Crystal  Case  Functional  Remark  Core-level F 1s binding-energy shift (relative to F bonded to F in gaseous F2) [eV]
Cl/Si(111) (1 ML, one Cl on each top Si)  F atom (bonded to Si of the surface; F-surface Si 1.60 Å) of reacted F2 (split into 2 × F (on Si)), adsorbate coverage of 0.87 per nm²  PBEsol ΔSCF on r2SCAN+rVV10 geometries  not checked against measurements; other products may be lower  -6.40